DFT results

compound, symmetry, case, method, remark, result
wurtzite aluminium nitride, "P63mc, no. 186", "(V(N)–B(Al)) defect complex, charge -1, atom: Al with 3 N at 1.92 to 2.06 Å and 1 B at 2.30 Å, 1.7 Å from the defect", r2SCAN, -, net Bader charge on Al in the ground state 2.18 e; defect-induced change in the Bader charge on aluminum -0.22 e
alpha-aluminium oxide, -, "(V(O)–V(O)) defect complex, in the q = 0 charge state", r2SCAN, the vacancy's electrons may be shared out unevenly, average net Bader charge of 2 aluminum atoms at a distance of 1.3 Å from the defect centre 1.58 e; average net Bader charge of 2 oxygen atoms at a distance of 2.3 Å from the defect centre -1.71 e; average net Bader charge of 2 oxygen atoms at a distance of 2.5 Å from the defect centre -1.69 e; average net Bader charge of 2 aluminum atoms at a distance of 2.8 Å from the defect centre 2.44 e; average net Bader charge of 2 oxygen atoms at a distance of 2.9 Å from the defect centre -1.70 e; average net Bader charge of 2 aluminum atoms at a distance of 3.0 Å from the defect centre 1.99 e
bare NiAl(110), -, "surface Al atom (bonded to 6 Ni and 4 Al, and to S of the adsorbate; level with the adsorbate-free surface's top heavy atom; one of 2 alike) beside adsorbed atomic S, coverage 1.08 per nm²", r2SCAN on r2SCAN+rVV10 geometries, -, "Al Bader charge (ground state) 1.68 e; net Bader charge of the core-ionized aluminum atom, core-hole charge included 0.24 e"